First-principles data

## Mo3WS4Se4 (space group Pm)
HSE06+D3 results
onset of strong absorption (10 per μm): 2.319 eV
reflectance at 589 nm: 35.90 %
refractive index at 589 nm: 3.989
extinction coefficient at 589 nm: 0.041
refractive index at 193 nm: 2.591
extinction coefficient at 193 nm: 2.288